DFT results

## VHfN (space group P4/nmm)
DFT-r2SCAN results
colour CIELAB (L*): 70
colour CIELAB (a*): 2
colour CIELAB (b*): -2
colour CIELAB (C*): 3